Calculations on HfIr (P4/mmm, #123) with GGA-PBEsol (remark: without LO-TO splitting) yield a highest phonon wavenumber at q = 0 (without LO–TO splitting) of 140 cm-1.
With GGA-PBEsol, we obtain for BaLaIn4 (P6/mmm, #191) an E_form of -0.50 eV atom⁻¹.
Calculations on GaAlIn2PAs3 (Pmm2, #25) with HSE yield an E_form of -0.43 eV atom⁻¹.
With SCAN, we obtain for NaIrTe2 (P6_3/mmc, #194) an effective mass of electrons of 0.24 mₑ.
Calculations on Hg5ZnSe2Te4 (P3m1) with GGA-PBEsol yield an average volume per atom of 31.5 Å³ per atom.
With GGA-PBEsol, we obtain for TiSn2C3 (P63mc) an E_form of 0.50 eV atom⁻¹.
Calculations on NiSn4 (I4/mmm, #139) (+1.2% (001) biaxial strain) with HSE yield a lowest optical phonon frequency at Γ (imaginary shown as negative) of 19.37 cm-1.
With GGA-PBEsol, we obtain for ScSO (Cmce, #64) an E_form of -2.54 eV atom⁻¹.
With HISS, we obtain for LaRuSi (P4/nmm, #129) a computed E_gap of 0.00 eV.
Calculations on HgZn4S5 (I-4, #82) (+0.8% (001) biaxial strain) with r²SCAN (remark: without LO-TO splitting) yield a highest phonon wavenumber at q = 0 (without LO–TO splitting) of 323 cm-1.
With HSE, we obtain for LaAg (Cmcm, #63) a DOS within ~0.2 eV of EF of 0.718 states/eV per atom and a Fermi-surface average of vF of 3.135 10⁵ m/s.
With HSE12s, we obtain for Zr2Cd3 (P4/nmm, #129) (lattice parameters set to Zr2Au3 values) a DOS within ~0.2 eV of EF of 0.886 states/eV per atom.
With MACE-MPA-0 (machine-learned potential), we obtain for InGaV2As4 (Amm2, #38) a Voigt–Reuss–Hill shear modulus of 13.96 GPa, a Hill-averaged Young's modulus of 36.30 GPa, a maximum zone-centre phonon frequency ω_max of the modelled cell of 227.6 cm-1, a Voigt-Reuss-Hill Poisson ratio ν_VRH of 0.300, a longitudinal wave velocity of the polycrystalline aggregate of 3.152 km/s and an aggregate shear-wave velocity VS of 1.685 km/s.
With PET-OMat-S (machine-learned potential), we obtain for Y4ZnAl (P4/mmm, #123) (remark: without LO-TO splitting) a highest phonon wavenumber at q = 0 (without LO–TO splitting) of 224 cm-1.
With PBEsol+U, we obtain for Cd5S4Te (R3m, #160) a computed E_gap of 0.00 eV. Measurements on CdS0.8Te0.2 (alloy, wurtzite, P63mc) find an optical gap of 2.0 eV (film, direct allowed transition, optical transmission).
Calculations on Au2AgNiIn2 (P-4m2, #115) with optB88-vdW yield a DOS within ~0.2 eV of EF of 0.511 states/eV per atom.
With SCAN, we obtain for Mg7Zn (P-6m2, #187) (remark: doubtful: the k-mesh, or the interpolation on it, may be too coarse) a DOS within ~0.2 eV of EF of 0.282 states/eV per atom.
Calculations on Zr6NiInGa (P-6, #174) with HSE12 yield a computed E_gap of 0.00 eV.
With HSE, we obtain for SrCa2TeSe2 (Cm, #8) a computed E_gap of 2.63 eV.
Calculations on Cd2HgS2Te (P3m1, #156) with PET-OMat-S (machine-learned potential) yield a Voigt–Reuss–Hill shear modulus of 13.87 GPa, a Hill-averaged Young's modulus of 37.63 GPa, a C11 of 65.03 GPa, a C12 of 32.04 GPa, a C13 of 30.94 GPa and a C33 of 76.57 GPa.
Calculations on ZrHf2W (P4/mmm, #123) (lattice parameters set to ZrTi2W values) with HISS yield a DOS within ~0.2 eV of EF of 0.994 states/eV per atom and a Fermi-surface average of vF of 5.075 10⁵ m/s.
With rev-vdW-DF2, we obtain for K3AuI2 (I4/mmm, #139) an E_form of -1.25 eV atom⁻¹.
Calculations on Zr4AuIn3 (P4/mmm) with r²SCAN yield a room-temperature resistivity of 25.2 μΩ·cm.
Calculations on BaCaCuAg (Amm2) with r²SCAN yield a room-temperature resistivity of 28.0 μΩ·cm.